{"compound": "Mg2NiO3", "space_group": "P-3m1", "method": "r2SCAN", "remark": "the magnetic order is undecided", "maximum on-site magnetic moment [μ_B]": 1.64, "μ0M [T]": 0.42, "energy change from FM to the most stable non-FM ordering [meV per magnetic atom]": 0.0}
{"compound": "LaYTi2O5S2", "space_group": "I4mm", "method": "HSE06", "computed Eg^dir [eV]": 1.93, "computed fundamental gap including spin–orbit effects [eV]": 1.86}
{"compound": "InP2N4", "space_group": "P-62m", "method": "HSE06", "computed E_gap [eV]": 4.14}
{"compound": "Tl2Ta3NbO11", "space_group": "C2221", "method": "r2SCAN", "G [GPa]": 59, "elastic modulus [GPa]": 160}
{"compound": "Tl2ZnSiTe4", "space_group": "I-42m", "method": "HSE06", "computed Eg^dir [eV]": 1.03, "computed fundamental gap including spin–orbit effects [eV]": 0.76, "crystallographic density Dx [g/cc]": 6.70, "E_compound − E_competing phases [meV per atom]": 6}
{"compound": "Li8Ta3W2Sb5O30", "space_group": "P1", "method": "r2SCAN", "bulk modulus B0 [GPa]": 137}
{"compound": "TaFeAs", "space_group": "F-43m", "method": "Meep, on r2SCAN with the gap of HSE06", "wire-grid polarisation extinction ratio for 365 nm light [dB]": 52.4, "transmittance of the wire-grid polariser at a wavelength of 365 nm [%]": 40}
{"compound": "BeSi2S", "space_group": "R3m", "method": "r2SCAN", "net magnetic moment μ [Bohr magnetons per atom]": 0.00}